Simulation summary

Task: estimate the TASK on r²SCAN geometries result for InAs (F-43m) with Cd replacing 3.12% of the In atoms (5.6×10²⁰ cm⁻³) (periodic array of neutral dopants, at the undoped r2SCAN+rVV10 lattice, no spin-orbit coupling) (remark: the same calculation in HSE06 missed its lab check).
Answer: BM shift (undoped host, RBA, same hole density p) 0.365 eV, optical hole mass with EF shifted rigidly in the undoped host bands to give the same hole count 0.460 m0 and unscreened plasma energy of the undoped host in the rigid-band approximation at the same hole concentration 1.29 eV

Q: What does r²SCAN+rVV10 give for layered hexagonal (held flat) GaN with Sc on 25% of the cation sites (clamped to the wurtzite phase's (0001) plane at -2% biaxial strain, one quasi-random Ga36Sc12N48 cell) (remark: not checked against measurements)?
A: The a lattice parameter is 3.202 angstrom and the lattice constant c is 5.144 angstrom.